According to LDA on r²SCAN+rVV10 geometries, W impurity replacing Hf at the 180° DW on (010) in the polar o-phase (Pca2_1) of Hf0.5Zr0.5O2 (X2^- mode changes sign across the DW, polar layers unshifted (locally Pbca), [001] layered cation ordering, q = +2, site (0, 0, 0) in the nonpolar reference cell, 1 defect/53 Å² of DW, DW motion by O shifts across the cation plane) (remark: not checked against measurements; uncorrected for its images' field, which can attract the wall) has a barrier to the wall stepping through the defect in the more favorable direction of 0.978 eV, a ΔE‡ of the domain-wall step through the defect, harder direction of 0.988 eV, an overall energy barrier for the domain wall to pass the defect, easier direction of 1.043 eV and a highest overall energy barrier for domain-wall motion past the defect in the harder direction of 1.044 eV.
According to HSE06 on r²SCAN+rVV10 geometries, Nd-for-Al substitution at the (11-20) 180° domain wall of wurtzite-structure AlN (armchair inversion domain wall, charge state q = 0, areal defect density 1/(107 Å²), flat-wall motion) (remark: not checked against measurements) has a barrier to the wall stepping through the defect in the more favorable direction of 1.842 eV, a ΔE‡ of the domain-wall step through the defect, harder direction of 1.842 eV, an overall energy barrier for the domain wall to pass the defect, easier direction of 2.198 eV, a highest overall energy barrier for domain-wall motion past the defect in the harder direction of 2.198 eV and an energy barrier for moving the defect-free domain wall over the same wall area of 2.017 eV.
At the r²SCAN+rVV10 level, V_O at the 180° (100) DW in polar o-phase HfO2 (Pca2_1) (with the tetragonal pattern reversed and the polar layers in register, charge 0, defect at (0.25, 0.25, 0.25) of the non-polar parent's cell, 4-fold O site, one defect per 51 Å² of wall, wall moving with oxygen crossing the cation plane) (remark: not checked against measurements) shows a barrier to the wall stepping through the defect in the more favorable direction of 0.072 eV, a ΔE‡ of the domain-wall step through the defect, harder direction of 0.243 eV, an overall energy barrier for the domain wall to pass the defect, easier direction of 0.243 eV, a highest overall energy barrier for domain-wall motion past the defect in the harder direction of 0.243 eV and an energy barrier for moving the defect-free domain wall over the same wall area of 0.097 eV.
According to r²SCAN+rVV10, F in place of O at the 180° domain wall on (100) in tetragonal PbTiO3 (with a and b clamped to SrTiO3, charge +1, defect at (0.5, 0.5, 0) of the non-polar parent's cell, one defect per 65 Å² of wall, wall moving held flat) (remark: not checked against measurements; uncorrected for its images' field, which can attract the wall) has a barrier to the wall stepping through the defect in the more favorable direction of 0.159 eV, a ΔE‡ of the domain-wall step through the defect, harder direction of 0.160 eV, an overall energy barrier for the domain wall to pass the defect, easier direction of 0.477 eV and a highest overall energy barrier for domain-wall motion past the defect in the harder direction of 0.478 eV.
According to PBEsol on r²SCAN+rVV10 geometries, O-for-N substitution at the (21-30) 180° domain wall of wurtzite-structure AlN (kinked IDB*, kink spacing 2½ cells, migrating by kink motion, charge state +1, one defect per 123 Å² of wall) (remark: not checked against measurements; uncorrected for its images' field, which can attract the wall) has a barrier to the wall stepping through the defect in the more favorable direction of 1.004 eV, a ΔE‡ of the domain-wall step through the defect, harder direction of 1.007 eV, an overall energy barrier for the domain wall to pass the defect, easier direction of 1.535 eV and a highest overall energy barrier for domain-wall motion past the defect in the harder direction of 1.547 eV.